1. F_i below the Mo/Si-terminated tetragonal MoSi2(110) surface (subsurface interstitial), the most weakly bound atom of an adsorbed layer of 9.3 F atoms/nm² (5 per cell), with the others left on the surface, most stable site 2.15 to 4.3 Å deep: r2SCAN+rVV10 on rescaled rev-vdW-DF2 geometries (remark: the same calculation in rev-vdW-DF2 missed its lab check on pure metals; metastable, as a structure with a displaced host atom lies lower; reference state: metastable, as a structure with a displaced host atom lies lower) relative energy vs. surface F 4.88 eV